First-principles data

compound  symmetry  method  remark  result
monoclinic CaAg₂IrF₈  P2/m  r²SCAN  -  site-averaged Ir spin moment (incl. induced contributions) 0.99 Bohr magnetons
rhombohedral Na₃Cr₃SiSe₈  R-3m  r²SCAN  -  site-averaged Cr spin moment (incl. induced contributions) 3 Bohr magnetons
cubic TiVRhIn  F-43m  r²SCAN  -  site-averaged V spin moment (incl. induced contributions) 2.99 Bohr magnetons
hexagonal YHg₂  P6/mmm  r²SCAN  -  site-averaged Y spin moment (incl. induced contributions) 0.22 Bohr magnetons
triclinic Nb₃V(PO₄)₆  P1  r2SCAN+U  -  site-averaged V spin moment (incl. induced contributions) 2 Bohr magnetons
trigonal FrFeMo₂O₈  P-3  r2SCAN+U  -  site-averaged Fe spin moment (incl. induced contributions) 5 Bohr magnetons
monoclinic SrHfVO₅  C2/c  r2SCAN+U  -  site-averaged V spin moment (incl. induced contributions) 1 Bohr magnetons
monoclinic NaTiCl₂F₂  C2/c  r2SCAN+U  -  site-averaged Ti spin moment (incl. induced contributions) 1 Bohr magnetons
trigonal LaCrTiO₆  P-31c  r2SCAN+U  -  site-averaged Cr spin moment (incl. induced contributions) 1 Bohr magnetons
cubic Sr₂LaPtO₆  Fm-3m  r²SCAN  -  site-averaged Pt spin moment (incl. induced contributions) 0.97 Bohr magnetons
cubic CeCu₃Mn₄O₁₂  Im-3  r²SCAN  -  site-averaged Mn spin moment (incl. induced contributions) 2.74 Bohr magnetons
tetragonal Sr₂Sc₂Bi₂S  I4/mmm  r²SCAN  -  site-averaged Sc spin moment (incl. induced contributions) 0.68 Bohr magnetons
Co2FePdSe6  R3  r²SCAN  -  site-averaged Fe spin moment (incl. induced contributions) 2.21 Bohr magnetons
Na6IrO6  R-3  r²SCAN  -  site-averaged Ir spin moment (incl. induced contributions) 3 Bohr magnetons
monoclinic C₁₂H₁₆Br₂MnN₈  C2/c  r2SCAN+rVV10  -  site-averaged Mn spin moment (incl. induced contributions) 5 Bohr magnetons
tetragonal CaYSb  I4/mmm  r²SCAN  -  site-averaged Y spin moment (incl. induced contributions) 0.62 Bohr magnetons
orthorhombic HfCrFe  Imma  r²SCAN  -  site-averaged Cr spin moment (incl. induced contributions) 1.66 Bohr magnetons; site-averaged Fe spin moment (incl. induced contributions) 1.61 Bohr magnetons
FeSb2F12  P-1  r2SCAN+U+rVV10  -  site-averaged Fe spin moment (incl. induced contributions) 4 Bohr magnetons
FeAlO(PO4)  P21/c  r2SCAN+U  -  site-averaged Fe spin moment (incl. induced contributions) 4 Bohr magnetons
cubic CoRuZnSn  F-43m  r²SCAN  -  site-averaged Co spin moment (incl. induced contributions) 0.72 Bohr magnetons
orthorhombic EuYAgTe₃  Cmcm  r2SCAN+U  -  site-averaged Eu spin moment (incl. induced contributions) 6.97 Bohr magnetons
orthorhombic perovskite samarium orthoferrite  -  r²SCAN  -  site-averaged Fe spin moment (incl. induced contributions) 4.72 Bohr magnetons
monoclinic Sr₂InMoO₆  P2₁/c  r2SCAN+U  -  site-averaged Mo spin moment (incl. induced contributions) 1 Bohr magnetons
Ba2YCu2InO7  P4/mmm  r²SCAN  -  site-averaged Cu spin moment (incl. induced contributions) 0.60 Bohr magnetons
MnAl6Si2  P-62m  r²SCAN  With all its spins parallel, the crystal lies 14 meV per spin above this order in r2SCAN, which is far more than in the model. So its spins don't follow the model, and none of these values can be relied on  site-averaged Mn spin moment (incl. induced contributions) 1.22 Bohr magnetons
monoclinic FeRhSe₄  P2₁/c  r²SCAN  -  site-averaged Fe spin moment (incl. induced contributions) 2.85 Bohr magnetons
monoclinic Na₅RhO₄  C2/m  r²SCAN  -  site-averaged Rh spin moment (incl. induced contributions) 2 Bohr magnetons
rhombohedral Hf₂Mn₃Ge  R-3m  r²SCAN  -  site-averaged Mn spin moment (incl. induced contributions) 2.23 Bohr magnetons
trigonal KMgCrBr₆  P-31c  r2SCAN+U+rVV10  -  site-averaged Cr spin moment (incl. induced contributions) 3 Bohr magnetons
monoclinic Ba₂Mn(OH)₆  P2₁/c  r2SCAN+U  -  site-averaged Mn spin moment (incl. induced contributions) 5 Bohr magnetons
tetragonal EuNi₂Ge₂  I4/mmm  r2SCAN+U  -  site-averaged Eu spin moment (incl. induced contributions) 7.25 Bohr magnetons
trigonal NaPdAlF₆  P-31c  r²SCAN  -  site-averaged Pd spin moment (incl. induced contributions) 2 Bohr magnetons